DFT results

La2PtSiO6 (R-3) by AM05 => D(E) averaged from about 0.2 eV below to about 0.2 eV above EF 0.769 states/eV per atom